Formula & Symmetry & Case & Theory & Result \\
\hline
Cs2CuBeF6 & P21/m & bands: r2scan & r2SCAN meta-GGA & bandwidth W of the frontier d states 0.57 eV; maximum hopping amplitude t_max of the frontier d bands 0.098 eV; frontier d-level spread 0.26 eV \\
CdI2-type TiCl2 & P-3m1 & bands: r2scan & r2SCAN meta-GGA & bandwidth W of the frontier d states 1.41 eV; maximum hopping amplitude t_max of the frontier d bands 0.259 eV; effective lattice dimensionality set by the strong intersite hopping amplitudes 2; frontier d-level spread 0.22 eV \\
CrF3 & I4132 & - & GGA-PBEsol & bandwidth W of the frontier d states 0.73 eV; maximum hopping amplitude t_max of the frontier d bands 0.150 eV; frontier d-level spread 0.00 eV \\
MgCr2O4 & Fd-3m & bands: r2scan & r2SCAN meta-GGA & bandwidth W of the frontier d states 1.88 eV; maximum hopping amplitude t_max of the frontier d bands 0.245 eV; frontier d-level spread 0.13 eV \\
LiNiBr3 & R3c & bands: r2scan & r2SCAN meta-GGA & bandwidth W of the frontier d states 1.39 eV; maximum hopping amplitude t_max of the frontier d bands 0.214 eV; frontier d-level spread 0.00 eV \\
ScCrF5 & C2/c & bands: r2scan & r2SCAN meta-GGA & bandwidth W of the frontier d states 1.72 eV; maximum hopping amplitude t_max of the frontier d bands 0.072 eV; frontier d-level spread 1.27 eV \\
RbKAgF6 & Cm & - & GGA-PBEsol & bandwidth W of the frontier d states 0.69 eV; maximum hopping amplitude t_max of the frontier d bands 0.058 eV; frontier d-level spread 0.36 eV \\
CaMn(CO3)2 & R-3 & - & GGA-PBEsol & bandwidth W of the frontier d states 1.25 eV; maximum hopping amplitude t_max of the frontier d bands 0.099 eV; frontier d-level spread 0.91 eV \\
Bi2CuO4 & Pnnm & bands: r2scan & r2SCAN meta-GGA & bandwidth W of the frontier d states 0.61 eV; maximum hopping amplitude t_max of the frontier d bands 0.095 eV; frontier d-level spread 0.00 eV \\
Li2CoBr2Cl2 & Cmmm & bands: pbesol & GGA-PBEsol & bandwidth W of the frontier d states 1.59 eV; maximum hopping amplitude t_max of the frontier d bands 0.172 eV; frontier d-level spread 0.87 eV \\
KNbOF3 & P4mm & - & GGA-PBEsol & bandwidth W of the frontier d states 1.82 eV; maximum hopping amplitude t_max of the frontier d bands 0.226 eV; frontier d-level spread 0.00 eV \\
CoF3 & I41/amd & bands: r2scan & r2SCAN meta-GGA & bandwidth W of the frontier d states 4.08 eV; maximum hopping amplitude t_max of the frontier d bands 0.416 eV; frontier d-level spread 2.61 eV \\
Ca3Fe2O5Br2 & I4/mmm & bands: r2scan & r2SCAN meta-GGA & bandwidth W of the frontier d states 5.52 eV; maximum hopping amplitude t_max of the frontier d bands 0.686 eV; frontier d-level spread 2.59 eV \\
MgNi2(BO3)2 & Pnnm & bands: r2scan & r2SCAN meta-GGA & bandwidth W of the frontier d states 1.13 eV; maximum hopping amplitude t_max of the frontier d bands 0.176 eV; frontier d-level spread 0.11 eV \\
TbCrO4 & P21/c & bands: r2scan & r2SCAN meta-GGA & bandwidth W of the frontier d states 0.82 eV; maximum hopping amplitude t_max of the frontier d bands 0.109 eV; effective lattice dimensionality set by the strong intersite hopping amplitudes 1; frontier d-level spread 0.00 eV \\
Ni2VO4F & I41/amd & bands: r2scan & r2SCAN meta-GGA & bandwidth W of the frontier d states 1.57 eV; maximum hopping amplitude t_max of the frontier d bands 0.185 eV; frontier d-level spread 0.25 eV \\
CaVO3 & C2/c & - & GGA-PBEsol & bandwidth W of the frontier d states 2.28 eV; maximum hopping amplitude t_max of the frontier d bands 0.283 eV; effective lattice dimensionality set by the strong intersite hopping amplitudes 3; frontier d-level spread 0.21 eV \\
CsTiF4 & P4/mmm & - & GGA-PBEsol & bandwidth W of the frontier d states 1.36 eV; maximum hopping amplitude t_max of the frontier d bands 0.168 eV; frontier d-level spread 0.13 eV \\
AgSe2O5 & C2/c & - & GGA-PBEsol & bandwidth W of the frontier d states 1.11 eV; maximum hopping amplitude t_max of the frontier d bands 0.222 eV; frontier d-level spread 0.00 eV \\
KMnSbCl6 & P312 & - & GGA-PBEsol & bandwidth W of the frontier d states 0.84 eV; maximum hopping amplitude t_max of the frontier d bands 0.041 eV; frontier d-level spread 0.69 eV \\
elpasolite Cs2NaMoCl6 & - & bands: r2scan & r2SCAN meta-GGA & bandwidth W of the frontier d states 0.36 eV; maximum hopping amplitude t_max of the frontier d bands 0.042 eV; frontier d-level spread 0.00 eV \\
V2SBr4 & C2/c & bands: pbesol & GGA-PBEsol & bandwidth W of the frontier d states 1.14 eV; maximum hopping amplitude t_max of the frontier d bands 0.182 eV; frontier d-level spread 0.08 eV \\
Cr2O5 & Pmmn & bands: r2scan & r2SCAN meta-GGA & bandwidth W of the frontier d states 1.67 eV; maximum hopping amplitude t_max of the frontier d bands 0.487 eV; effective lattice dimensionality set by the strong intersite hopping amplitudes 0.00; frontier d-level spread 0.00 eV \\
K3CrF6 & Fm-3m & - & GGA-PBEsol & bandwidth W of the frontier d states 0.13 eV; maximum hopping amplitude t_max of the frontier d bands 0.015 eV; frontier d-level spread 0.00 eV \\
Li5Al3V2O10 & C2/m & - & GGA-PBEsol & bandwidth W of the frontier d states 1.09 eV; maximum hopping amplitude t_max of the frontier d bands 0.339 eV; frontier d-level spread 0.02 eV \\
NeFeF3 & Pm-3m & - & GGA-PBEsol & bandwidth W of the frontier d states 3.40 eV; maximum hopping amplitude t_max of the frontier d bands 0.457 eV; frontier d-level spread 1.21 eV \\
VBrCl & P3m1 & - & GGA-PBEsol & bandwidth W of the frontier d states 1.25 eV; maximum hopping amplitude t_max of the frontier d bands 0.222 eV; effective lattice dimensionality set by the strong intersite hopping amplitudes 2; frontier d-level spread 0.08 eV \\
K2LiCrF6 & P4/mmm & bands: r2scan & r2SCAN meta-GGA & bandwidth W of the frontier d states 0.54 eV; maximum hopping amplitude t_max of the frontier d bands 0.128 eV; frontier d-level spread 0.14 eV \\
CsVBr3 & P63/mmc & bands: r2scan & r2SCAN meta-GGA & bandwidth W of the frontier d states 2.17 eV; maximum hopping amplitude t_max of the frontier d bands 0.502 eV; frontier d-level spread 0.09 eV \\
TiIBr2 & C2/m & bands: r2scan & r2SCAN meta-GGA & bandwidth W of the frontier d states 0.66 eV; maximum hopping amplitude t_max of the frontier d bands 0.137 eV; effective lattice dimensionality set by the strong intersite hopping amplitudes 2; frontier d-level spread 0.03 eV \\
VCl2 & Fd-3m & - & GGA-PBEsol & bandwidth W of the frontier d states 1.55 eV; maximum hopping amplitude t_max of the frontier d bands 0.242 eV; effective lattice dimensionality set by the strong intersite hopping amplitudes 3; frontier d-level spread 0.04 eV \\
layered LiCrO2 & - & - & GGA-PBEsol & bandwidth W of the frontier d states 1.77 eV; maximum hopping amplitude t_max of the frontier d bands 0.265 eV; frontier d-level spread 0.07 eV \\